First-principles data

At the ADP (force field) level, ZrNb5 [P2/m, no. 10] (remark: without LO-TO splitting) shows a top optical phonon of 185 cm-1. According to optB88-vdW, h-boron nitride (uniaxial strain ε = +3% along [0001]) (remark: doubtful) has a hole mass (harmonic mean over directions) of 1.026 m_e. At the DFT-r2SCAN level, FeMoPPb [Pm] shows a net moment of 0.4 μB/atom. According to r²SCAN+rVV10, Cr [Fm-3m] has a density of states within about 0.2 eV of the Fermi level of 1.658 states/eV per atom and a mean Fermi velocity of 3.354 10⁵ m/s. According to SevenNet-0 (machine-learned potential), lithium bisulfide [Pmc21, no. 26] has an energy relative to the Pcca structure of -0.320 meV/atom. At the DFT-PBEsol level, Sr2TiFeO6 [Fm-3m] (+3% uniaxial strain along [110], other dimensions held) (remark: doubtful) shows a net moment of 0.2 μB/atom. According to PET-MAD-S 1.6 (machine-learned potential), HfV3N4 [R-3m, no. 166] has a shear modulus (Hill average) of 119.2 GPa, a Young's modulus (Hill average) of 309.6 GPa, an elastic constant C11 of 387.8 GPa, an elastic constant C12 of 155.2 GPa, an elastic constant C13 of 209.4 GPa and an elastic constant C33 of 386.5 GPa. According to MACE-MPA-0+D3(BJ) (machine-learned potential), LaSbIn2O6 [P-3m1] has a bulk modulus of 123 GPa. According to DFT-PBE, Sn2SbIn [Fm-3m, no. 225] (remark: without LO-TO splitting) has a top optical phonon of 78 cm-1. According to PET-OMAD-S (machine-learned potential), YAl2N3 [Immm, no. 71] (same cell size and shape as YSc2N3) has a lowest optical phonon at the zone centre (negative if imaginary) of -306.2 cm⁻¹. At the DFT-r2SCAN level, HfNi4Sn [F-43m] (+2% biaxial strain in the (001) plane) shows a volume of 14 Å³/atom. At the DFT (LDA) level, RbKAl2F8 [Cmmm, no. 65] shows a mean electron mass of 0.52 m_e.